First-principles data

Formula; Symmetry; System; Functional; Remark; Result
NaMnP (100) surface; P4/nmm; 7.4 Å slab; DFT-r2SCAN; -; "density of states within about 0.2 eV of the Fermi energy 0.451 states/eV per atom; spin polarisation near the Fermi level 2.21 %; largest on-site spin moment 2.943 Bohr magnetons"
Al2Cu (11-20) surface; P-3m1; 5.7 Å slab; DFT-r2SCAN; doubtful; density of states within about 0.2 eV of the Fermi energy 0.321 states/eV per atom